DFT results

Hf2Nb2CN3 (space group P4/mmm) by SevenNet-0 (machine-learned potential) (remark: without LO-TO splitting) => maximum zone-center phonon frequency (no LO-TO splitting) 457 cm^-1